With DFT (r2SCAN), we obtain for Co3Tl2O8 (space group C2/m) an electronic DOS in a window of about ±0.4 eV centered on the Fermi energy of 0.545 states/eV per atom, a DOS spin polarization near E<sub>F</sub> of -40.80 %, an arithmetic mean of the Voigt and Reuss shear moduli of 60.03 GPa, a Hill-averaged Young's modulus of 161.5 GPa, a maximum site-projected spin moment of 0.324 Bohr magnetons and a Voigt-Reuss-Hill Poisson ratio ν<sub>VRH</sub> of 0.345.
With PET-MAD-S 1.6 (machine-learned potential), we obtain for CdGaAsS (space group R3m) an arithmetic mean of the Voigt and Reuss shear moduli of 29.14 GPa, a Hill-averaged Young's modulus of 75.36 GPa, a single-crystal elastic constant C11 of 101.3 GPa, a single-crystal elastic constant C12 of 38.14 GPa, a single-crystal elastic constant C13 of 36.42 GPa and a single-crystal elastic constant C33 of 123.9 GPa.